Simulation summary

ωB97X-D3(BJ) run on the transition state of the gas-phase protolysis Ta(NH2)3I2 + NH3 → Ta(NH2)4I + HI, singlet path finished: Ta···I separation in the bond undergoing cleavage = 4.21 Å, Mayer bond order (MBO) of the Ta–I bond being broken = 0.07, H···N separation in the bond undergoing cleavage = 1.68 Å, Mayer bond order (MBO) of the H–N bond being broken = 0.16, length of the forming Ta–N bond = 2.06 Å, Mayer bond order of the developing tantalum–nitrogen bond = 0.96